* CeMgNi4 [F-43m]: r²SCAN ΔEf -0.33 eV per atom